{"compound": "Be₄OSe₃", "space_group": "P4̄3m", "method": "mBEEF", "hole mass (harmonic mean over directions) [m_e]": 0.493, "energy of mixing from BeSe and BeO in the F-43m structure [meV/atom]": 288.9}
{"compound": "IrSnV", "space_group": "F4̄3m", "method": "LDA", "remark": "doubtful: the gap is so narrow that the bands may be inverted", "hole mass (harmonic mean over directions) [m_e]": 0.400}
{"compound": "CdS₃Se₃Zn₅", "space_group": "P3m1", "method": "r²SCAN", "hole mass (harmonic mean over directions) [m_e]": 0.396}
{"compound": "MgLu2O4", "space_group": "Cmce", "method": "r²SCAN", "remark": "doubtful", "hole mass (harmonic mean over directions) [m_e]": 2.183}
{"compound": "Al₂AsInPSb", "space_group": "C2", "method": "r²SCAN", "remark": "doubtful", "hole mass (harmonic mean over directions) [m_e]": 0.216}
{"compound": "NbO₁₀P₂Ta", "space_group": "Amm2", "method": "r2SCAN+D3(BJ)", "hole mass (harmonic mean over directions) [m_e]": 1.483}
{"compound": "NaGaSe2", "space_group": "R-3m", "method": "vdW-DF-C09", "hole mass (harmonic mean over directions) [m_e]": 0.498}
{"compound": "LiHfRhSn", "space_group": "F-43m", "method": "SCAN", "hole mass (harmonic mean over directions) [m_e]": 0.568}